Simulation summary

compound	space group	system	method	static dielectric constant κ	observed
HfZrO4	Pnc2	-	DFT (PBEsol)	25	Hf0.5Zr0.5O2 (alloy, mixed orthorhombic/tetragonal): static permittivity = 36 (298 K, 10 nm ALD film, oxygen-rich (10 s ozone dose), 1 kHz, zero bias, small-signal capacitance)
ZrLi2TeO6	R3	-	DFT (PBE)	23	-
SrKCO3F	P-6m2	+4.5% uniaxial deformation along [0001]	PBE+D3(BJ)-ATM	11	-
antifluorite dipotassium telluride	-	under +5.4% shear between [001] and [110]	DFT (PBE)	6	-